First-principles data

compound, symmetry, theory, remark, energy relative to the Pmm2 ordering with 29% unlike pairs [meV atom⁻¹]
In4NP2As, I-42m, GFN1-xTB (tight binding), doubtful: a label or description may not fit the structure that was computed, 1.660